First-principles data

CaMgTi2O6 (R3) by HSE06 hybrid DFT -> V/N 11 Å³/atom
HgAlInSe4 (I-4, tetragonal) by DFT-LDA -> V/N 26 Å³/atom
Be4SeTe3 (P-4m2), at 2 GPa by PET-OMAD-S (machine-learned potential) -> V/N 20 Å³/atom
SrLaAg2Ga2 (P-3m1) by r2SCAN+D3(BJ)-ATM -> V/N 25 Å³/atom
Tl2SnZn2Te4 (C2/m, monoclinic) by r2SCAN+SOC -> V/N 32 Å³/atom
CsKPdCl4 (Pmmm, orthorhombic) by DFT (PBEsol) -> V/N 32 Å³/atom
K2CuIrH6 (P-3m1) by rev-vdW-DF2 -> V/N 14 Å³/atom
Zr4PtCu (Cmmm, orthorhombic) by DFT (PBEsol) -> V/N 19 Å³/atom
ThSe2Cl2 (C2/m) by MACE-MPA-0+D3(BJ) (machine-learned potential) -> V/N 29 Å³/atom
ScGe (Cmcm, orthorhombic), biaxially strained by -0.8% in the (001) plane by DFT-LDA -> V/N 18 Å³/atom
LaHfNbO6 (P-31c, trigonal) by vdW-DF3-opt1 -> V/N 14 Å³/atom
KYTe2 (P-3m1) by PET-OMat-S (machine-learned potential) -> V/N 37 Å³/atom